Simulation summary

We ran r2SCAN+rVV10 on lone iridium adatom on suspended monolayer graphene with a subnanometre pore of one missing C6 ring, its 6 rim atoms replaced by nitrogen (where it lands) (remark: the spin state depends on the k-mesh) and found that its Hirshfeld moment on Ir is 0.00 Bohr magnetons and its M_tot is 0 Bohr magnetons.